H3PO4-assisted aqueous Si–N bond hydrolysis at SiF2-NH in the cyclic silicon nitride cluster model SiF2NH(SiH2NH)3, 3 further explicit waters, etchant at 1 mol/L, associative path by ωB97M-V/SMD//B3LYP-D4 (remark: this method missed its lab check) -> electronic energy of the sixth intermediate relative to the separated reactants (adduct) -65.7 kJ/mol, electronic energy of the seventh transition state relative to the separated reactants (Si-O breaks) -38.3 kJ/mol, electronic energy of the seventh intermediate relative to the separated reactants (adduct) -72.7 kJ/mol, electronic energy of the eighth transition state relative to the separated reactants (H transfer) -58.5 kJ/mol, electronic energy of the eighth intermediate relative to the separated reactants (adduct) -75.9 kJ/mol, electronic energy of the ninth transition state relative to the separated reactants (Si-N breaks) -51.3 kJ/mol
unsupported (001) nanosheet of 5 cation layers taken from the θ polymorph of Al2O3 (C2/m), indexed on a 11.8 × 2.9 × 5.6 Å cell, bare by HSE06 on r²SCAN+rVV10 geometries (remark: not checked against measurements) -> surface energy (mean of both faces) 1.8 J/m², energy relative to the bulk α (corundum, R-3c) phase 420.1 meV per cation, magnitude of the difference between its faces' vacuum levels 1.81 eV
gas-phase formation of Pt(CH3)2F4 and Al(CH3)2F from Pt(CH3)F5 and Al(CH3)3 via ligand exchange by ωB97X-D3(BJ) (remark: a species has a lower, rearranged form; a species is a high-lying triplet, not what would really form) -> activation entropy at 298 K and 1 bar (from separated reactants, triplet path) -138.3 J/(mol K), zero-point contribution to the activation enthalpy (from separated reactants, triplet path) -1.0 kJ/mol
bare Mo(110), band of the rock of CH3 bonded to C (mixed with the wag of CH2 bonded to C and Zn; the 4th highest in wavenumber of 5 such; 2 modes per cell) at the reacting site after the step ZnEt2 → ZnEt* + Et*, 1.1 nm² cell by r²SCAN+rVV10 (remark: not checked against measurements; the product may have lower forms) -> infrared intensity (per cell, field normal to the surface) 0.6 km/mol
t-phase Hf0.5Zr0.5O2 (P42/nmc) with 18.8% Tb (cation-site basis) and 4.69% compensating O vacancies (O-site basis), stress-free, one quasi-random Hf13Zr13Tb6O61 cell by r²SCAN+rVV10 (remark: the tetragonal cell is distorted, and is tetragonal only on average; nearer to cubic than to tetragonal) -> effective coordination number of Tb 7.3, mean bond length of Tb 2.343 Å, effective coordination number of Hf 6.8, mean bond length of Hf 2.136 Å, effective coordination number of Zr 6.8, mean bond length of Zr 2.157 Å
amorphous In-Ga oxide (In:Ga = 3:1), O atom (bonded to 3 In; 3.05 Å from the defect) at an O vacancy (charge +2; the missing O was bonded to 2 In and 2 Ga; nearest metals Ga at 2.0 Å, Ga at 2.1 Å, In at 2.6 Å, In at 2.7 Å and In at 3.6 Å) by HSE06 on r²SCAN geometries (remark: such values missed their lab check; a learned potential made the glass) -> quadrupole coupling C_Q of ¹⁷O 4.49 MHz
HfO2/SiO2 gate stack on Si0.75Ge0.25(001) biaxially strained to Si, Si atom (bonded to 1 P at 2.33 Å, 2 Si at 2.37 to 2.39 Å and 1 Ge at 2.41 Å; bonded to the added P; 4.5 Å into the Si0.75Ge0.25 from the Si0.75Ge0.25/SiO2 interface at the channel's upper face) at P on Si's site with added H (charge 0; 1.9 Å into the Si0.75Ge0.25 from the Si0.75Ge0.25/SiO2 interface at the channel's upper face) in a stack by r²SCAN ΔSCF on HSE06 geometries (remark: atoms' shifts narrowly missed their lab check; one small model of the interface; the alloy is an ordered stand-in; the frozen core made Si's shifts 12% too large in test molecules) -> core-level Si 2p binding-energy shift (relative to the same atom without the defect) 0.54 eV
bare W(110), reaction F* + SiF3* → SiF4 (ligand's removal by a reducing agent's fragment; following SiF4 → SiF3* + F*; the grafted Si is bonded to three W of the surface), 1.13 nm² cell by r²SCAN+rVV10 (remark: not checked against measurements; a higher saddle may lie on the way; the saddle covers only part of the step) -> overall barrier (largest rise from any state to a later one, desorption included) 1.34 eV